| crystal | symmetry | method | net magnetic moment μ [μ_B/atom] |
|---|---|---|---|
| PtCoCu6 | P4/mmm | DFT (PBEsol) | 0.17 |